a-HfO2 slab with 6.7 surface OH per nm², reaction O-H* + Hf(NEtMe)4 → O-Hf(NEtMe)3* + HNEtMe (Hf(NEtMe)4 = tetrakis(ethylmethylamido)hafnium) at a full inhibitor layer of butanethiol (bound by BuSH + OH* → C4H9S* + H2O; 3.3 per nm²), less one molecule per cell,, A = 1.19 nm² per cell
functional: r2SCAN+rVV10
remark: one patch of a glass that a learned potential made
transition-state Bader charge of the reacting O atom: -1.33 e
transition-state Bader charge of the reacting H atom: 0.57 e
transition-state Bader charge of the reacting Hf atom: 2.46 e
transition-state Bader charge of the reacting N atom: -1.25 e

NiCp(NO) adsorbed on Ni/Si-terminated NiSi(010) (axes b < a < c)
functional: detailed balance with unit sticking on RPBE//rev-vdW-DF2
remark: the same calculation in rev-vdW-DF2 missed its lab check on binding energies
log10 of the desorption rate constant in s⁻¹ at 200 °C: 3.8
log10 of the desorption rate constant in s⁻¹ at 300 °C: 6.1
log10 of the desorption rate constant in s⁻¹ at 400 °C: 7.8

otherwise H-covered Ge (001)-2×1 surface with +1.5% in-plane lattice strain, reaction Cl* + H* → HCl(g) (recombinative desorption) at neighbouring atoms of two dimers in one row (Ge-Cl and Ge-H), A = 2.64 nm² per surface cell
functional: r2SCAN+rVV10
remark: this method missed its lab check on barriers; no saddle was found
activation energy barrier (Ea): 2.36 eV

carbon [Fd-3m, #227], F substitutional, charge +2, spin 1/2, about C3v symmetry, nucleus: C with 4 C at 1.47 to 1.57 Å, 1.47 Å from the atom with the most spin, mean of 3 alike
functional: r2SCAN on HSE06 geometries
site spin magnetisation (Voronoi-cell integration): -0.007 electrons

one Cu atom on free-standing pristine monolayer InSe, where it lands, in a periodic sheet of 64 atoms
functional: r2SCAN+rVV10
remark: the spin state depends on the k-mesh
highest occupied level relative to vacuum on the atom side: -4.29 eV
LUMO level, with the atom-side vacuum level as zero: -4.22 eV

aqueous-phase oxidation by peroxyacetic acid of the Si-Si bond in silicon modeled as a Si(OH)3-SiH3 cluster, stepwise oxidation mechanism, 3 additional explicit waters, etchant concentration 1 mol/L
functional: DLPNO-CCSD(T)/CBS//B3LYP-D4 plus ωB97M-V/SMD solvation
remark: this method missed its lab check; the change with temperature is unreliable
log10 of the Eyring rate constant per bond (s⁻¹) at 80 °C and 1 M etchant: -2.8

5-layer stack of BN in Ab Ca Ac Cb Bc stacking, registry given bottom first, anions in caps
functional: HSE06 on r2SCAN+rVV10 geometries
remark: not checked against measurements
VB maximum position w.r.t. the vacuum above the slab (at 0.93 of the Γ→K segment): -6.525 eV
fraction of the VBM probability density in layer 1 from the bottom: 6 %
fraction of the VBM probability density in layer 2 from the bottom: 44 %
fraction of the VBM probability density in layer 3 from the bottom: 43 %
fraction of the VBM probability density in layer 4 from the bottom: 5 %
fraction of the VBM probability density in layer 5 from the bottom: 1 %

InGaZnO4 [P2/m], vacancy of In next to a vacancy of O, Ga and Zn ordered in rows, charge 0, spin 1/2, on the In site with 6 O at a mean 2.19 Å and the O site with 3 In and 1 Zn at a mean 2.12 Å, about Cs symmetry, nucleus: Ga with 5 O at 1.87 to 2.17 Å, 4.81 Å from the atom with the most spin, mean of 2 alike
functional: HSE
remark: the isotropic part lacks core polarization
isotropic hf interaction constant a of ⁶⁹Ga: -3.05 MHz
⁶⁹Ga anisotropic hyperfine parameter b (A∥ = a + 2b): 0.21 MHz

adsorbate-free Co (0001) facet, surface Co atom (bonded to H and 9 Co, and to S of the adsorbate; 0.1 Å above the adsorbate-free surface's top heavy atom) beside reacted PhSH (split into C6H5S (on Co) and H (on Co)), adsorbed at a surface density of 1.19 × 10¹⁴ per cm²
functional: RPBE ΔSCF on r2SCAN+rVV10 geometries
remark: its lab check passed, but had no case like this; its calibration, in a metal, may not carry over; other products may be lower; about the mean of a spin-split line
EB(Co 2p3/2) (EF = 0, calibrated to one experimental line): 778.18 eV

amorphous Si3N4 with 4.3 NH2 and 4.3 NH per nm², reaction N-H* + Hf(NMe2)4 → N-Hf(NMe2)3* + HNMe2 (Hf(NMe2)4 = tetrakis(dimethylamido)hafnium) at a full inhibitor layer of acetic acid (bound by AcOH + NH2* → C2H3O2* + NH3; 4.3 per nm²), less one molecule per cell,, 1.16 nm² cell
functional: r2SCAN+rVV10
remark: one patch of a glass that a learned potential made; the slab has a lower form
TS H···N distance, shorter reacting contact: 1.26 Å
d_long(H-N) of the reacting pairs at the TS: 1.38 Å
TS Hf···N distance, shorter reacting contact: 2.16 Å
d_long(Hf-N) of the reacting pairs at the TS: 2.79 Å

dimolybdenum nitride [I41/amd, #141], random substitution of nitrogen by oxygen, mean over directions with stationary atoms, defect-to-lattice-site ratio 6.2:100, or 19% of the nitrogen positions
functional: LDA + Kubo-Greenwood on PBEsol geometries
remark: not checked against measurements; the perfect host distorts too; even the perfect host changes shape in PBEsol, so it may not keep this structure
ρ_res: 49.9 μΩ cm
specific residual resistivity of the defects ρ0/c: 8.0 μΩ cm per % of sites

indium phosphide [F-43m, #216], arsenic on a phosphorus site at a coherent twin boundary (CTB) on (111), rotation twin boundary, defect charge 0, with respect to the same defect in the bulk
functional: PBEsol on rescaled r2SCAN geometries (VASP)
remark: not checked against measurements
site energy ΔE in a hexagonal (h) stacking environment, 1.3 Å from the centre of the planar defect towards the cation-terminated face: 0.000 eV
E_site (cubic stacking, 2.1 Å from the fault midplane toward the anion face): 0.001 eV

near-interface Si dangling bond (back bonds: 2 Si, 1 O) in an Al2O3/SiO2/Si(001) stack, 0.5 Å into the Si from interface 4, the lower (001) face of Si against SiO2, Fermi level at the VBM of Si, against H2 molecules
functional: HISS
remark: one site in one model; not checked against measurements
E_f from the H-passivated site, q = +1: 0.80 eV
E_f from the H-passivated site, q = 0: 1.35 eV
E_f from the H-passivated site, q = -1: 3.02 eV

gas-phase reaction Al(C2H5)2Cl → Al(C2H5) + CH3CH2Cl
functional: RPBE//PBE0-D3(BJ)
remark: not checked against measurements
ΔH_rxn at 298 K: 292.4 kJ/mol

TiN(100), initially unterminated, after 2.8 N/nm² were exchanged for 2 O each, reaction N(surface) + O2(g) → 2 O(surface) + 1/2 N2(g), surface area of 0.71 nm² per cell
functional: rev-vdW-DF2//r2SCAN+rVV10
remark: not checked against measurements; a rebuilt layer, which a real surface needn't reach
average reaction energy from zero to this coverage: -5.38 eV

the aqueous half-reaction [Mo(OH)3(H2O)3]⁺ + e⁻ ⇌ [Mo(OH)3(H2O)3]
functional: ωB97M-V/SMD//B3LYP-D4 with 12 explicit outer waters
remark: the method's mean absolute error on like measurements is 0.19 V
standard half-cell reduction potential versus SHE: -0.40 V

interstitial H near the interface of amorphous HfO2 on amorphous In2O3, 0.9 Å into the amorphous HfO2 from interface 2, bonded to 1 O at charge +1, bonded to 2 In at charge -1, Fermi level at the VBM of amorphous In2O3, against H2 molecules
functional: r²SCAN
remark: one site in one model; not converged with the cell's size; not checked against measurements
formation energy, charge state +1: -2.71 eV

the reaction CH3CH(CH3)NCHC* → CH3C(CH3)NCHC* + H* on Si-terminated CoSi2(111)
functional: harmonic transition-state theory on rev-vdW-DF2
remark: this method missed its lab check on barriers
decadic logarithm of the forward rate coefficient in s⁻¹ at 200 °C: 1.4
decadic logarithm of the forward rate coefficient in s⁻¹ at 300 °C: 3.3
decadic logarithm of the forward rate coefficient in s⁻¹ at 400 °C: 4.7
300 °C reverse rate constant per site at unit coverages, log10(k/s⁻¹): 5.3

the gas-phase dissociative ionization e⁻ + ZnEtF → ZnEt⁺ + F + 2 e⁻
functional: ωB97M-V//ωB97X-D3(BJ)
remark: not checked against measurements
thermodynamic threshold energy at 0 K: 12.46 eV

deposition of solid Ru from gaseous RuCl4 and CH3OH by RuCl4 + 2 CH3OH → Ru + 2 HCHO + 4 HCl, with all other species gaseous
functional: ωB97M(2) with measured sublimation enthalpies
remark: the same calculation in ωB97M-V missed its lab check
298 K reaction enthalpy: -0.66 eV

aqueous conversion of [Bi(NH3)3(H2O)3]³⁺ (roughly octahedral, singlet) to [Bi(NH3)3(H2O)2]³⁺ (square pyramidal, singlet), water gained or lost referenced to the liquid
functional: LC-ωPBE-D3(BJ)/SMD//B3LYP-D4 with no outer waters
remark: not checked against measurements
standard Gibbs energy change (ΔG°, 25 °C): 0.9 kJ/mol

gas-phase dissociation AlCpH2⁻ (rearranged) → AlH2 + Cp⁻
functional: ωB97M-V//ωB97X-D3(BJ)
remark: not checked against measurements; the ion is at best metastable
dissociation energy D_0: 1.71 eV

free pair of neutral sulfur and lead atoms, lowest electronic state found, relative to the separated-atom limit
functional: scalar-relativistic LDA
remark: not checked against measurements; lacks spin-orbit coupling, which matters here
interaction energy at a separation of 1.6 Å: 7.068 eV
interaction energy at a separation of 1.8 Å: -1.245 eV
interaction energy at a separation of 2 Å: -4.712 eV
interaction energy at a separation of 2.2 Å: -5.798 eV

3-layer stack of InSe in AbbA CaaC AbbA stacking, anions in capital letters, lowest plane first, gate-doped equally from both sides, carrier distribution at 300 K, atoms not allowed to move
functional: r2SCAN+rVV10
remark: not checked against measurements; rough if the carriers fill a light pocket
Fermi level relative to the valence band maximum at a hole density of 3×10¹³ cm⁻²: 10 meV
Fermi level relative to the valence band maximum at a hole density of 1×10¹³ cm⁻²: 47 meV
Fermi level relative to the valence band maximum at a hole density of 0.3×10¹³ cm⁻²: 80 meV
Fermi energy measured from the conduction band edge at a sheet electron density of 0.3×10¹³ cm⁻²: 52 meV
Fermi energy measured from the conduction band edge at a sheet electron density of 1×10¹³ cm⁻²: 128 meV
Fermi energy measured from the conduction band edge at a sheet electron density of 3×10¹³ cm⁻²: 362 meV

aqueous cleavage of the Si-N bond of Si(OH)3-NH2 (a cluster model of silicon nitride) by NH2OH (by its O), 1 M etchant, 3 more waters treated explicitly, associative channel
functional: DLPNO-CCSD(T)/CBS//B3LYP-D4 plus ωB97M-V/SMD solvation
remark: this method missed its lab check
ΔG(separated reactants → reactant complex) at 25 °C: 26.5 kJ/mol
Gibbs energy of activation Δ‡G for TS1 measured from the isolated reactants (formation of the Si-O bond, 25 °C): 55.6 kJ/mol
ΔG(INT1, adduct) at 25 °C relative to separated reactants: 25.1 kJ/mol
ΔG(IM2) relative to isolated reactants (adduct, T = 25 °C): -3.1 kJ/mol
Gibbs free energy change from the isolated reactants to transition state 3 (silicon–nitrogen bond scission) at 25 °C: 19.4 kJ/mol
ΔGPC relative to isolated reactants (T = 25 °C): -20.8 kJ/mol

fourth intermediate in the aqueous cleavage of the Hf-O bond of Hf(OH)3-OZr(OH)3 (a cluster model of doped or mixed HfO2) by H2O2 (keeping its O-O bond), 3 further explicit waters, etchant at 1 mol/L, a path on which the metal first binds the new group; at this point: with the bond whole and a new group other than water on the metal
functional: B3LYP-D4/C-PCM
length of the Hf–O bond to the leaving group: 2.483 Å

AlCl3 + clean bixbyite Y2O3(111) system, undissociated, 0.52 molecules/nm²
functional: r2SCAN+rVV10
remark: at best metastable, as a reacted form is lower in r2SCAN+rVV10
minimum Cl-Y distance between adsorbate Cl and surface Y: 2.87 Å
minimum Al-O distance between adsorbate Al and surface O: 1.73 Å
largest change in Al-Cl bond length on adsorption: 0.151 Å

a-SiO2 slab with 4.1 surface OH per nm², reaction O-H* + HfCp(OMe)3 → O-Hf(OMe)3* + CpH (HfCp(OMe)3 = (cyclopentadienyl)trimethoxohafnium), A = 1.45 nm² per cell
functional: ωB97M-V//r2SCAN+rVV10
remark: r2SCAN+rVV10 missed its lab check on barriers; one patch of a glass that a learned potential made; the adsorbed and transition states count from slightly different forms of the surface; the reference surface relaxed to a lower form; the slab has a lower form
activation energy Ea referenced to the adsorbed state: 1.15 eV

free pair of neutral xenon and bismuth atoms, energies in the center-of-mass system, classical scattering by the repulsive branch of the lowest state identified
functional: scalar-relativistic LDA
remark: not checked against measurements
elastic momentum-transfer cross section Qm at 100 eV: 6.57 Å²
elastic momentum-transfer cross section Qm at 300 eV: 4.17 Å²
elastic momentum-transfer cross section Qm at 1000 eV: 2.40 Å²
elastic momentum-transfer cross section Qm at 3000 eV: 1.33 Å²

Si-doped wurtzite AlN with Si on 6.25% of cation sites and charge-compensating vacancies on 2.08% of cation sites, relaxed lattice parameters and positions (zero stress), one Al44Si3N48 SQS, no configurational averaging
functional: r²SCAN
remark: the same calculation in r2SCAN+rVV10 missed its lab check
optical dielectric constant normal to the c-axis: 4.19
high-frequency relative permittivity ε∞ along c: 4.37

nitrogen substituting for oxygen in amorphous indium gallium zinc oxide (In:Ga:Zn = 3:2:1), O site originally coordinated by two Ga at 1.85 and 1.97 Å and two In at 2.25 and 2.63 Å
functional: HSE
remark: a learned potential made the glass; not checked against measurements, and a related check on crystals missed; one site in one model; includes a lasting rearrangement of the glass
(+/−) defect level above the top of the valence band: 1.22 eV

process that consumes TaCl5(g) and 5 AlI3(g) and evolves 5 AlClI2(g) and 5/2 I2(g) per atom of solid tantalum deposited
functional: ωB97M(2) with measured sublimation enthalpies
remark: the same calculation in ωB97M-V missed its lab check
298 K reaction enthalpy: 3.77 eV